Calculated properties

Formula	Space group	Method	Result
tetragonal Bi1 Pt12 Sn3	P4/mmm	DFT (r2SCAN)	5d-projected electron count per Pt site in the occupied bands 9.1; platinum 5d band centre (filled states only, Fermi level at zero) -3.56 eV; 5s-projected electron count per Sn site in the occupied bands 1.4; tin 5s band centre (filled states only, Fermi level at zero) -8.55 eV; 5p-projected electron count per Sn site in the occupied bands 2.5; tin 5p band centre (filled states only, Fermi level at zero) -5.65 eV
trigonal Ac1 O9 Rb3 U2	P-3m1	DFT (r2SCAN)	6d-projected electron count per U site in the occupied bands 1.8; centroid of the occupied U 6d PDOS (E_VBM = 0) -2.97 eV; 5f-projected electron count per U site in the occupied bands 2.5; centroid of the occupied U 5f PDOS (E_VBM = 0) -1.85 eV; 2p-projected electron count per O site in the occupied bands 4.7; centroid of the occupied O 2p PDOS (E_VBM = 0) -1.84 eV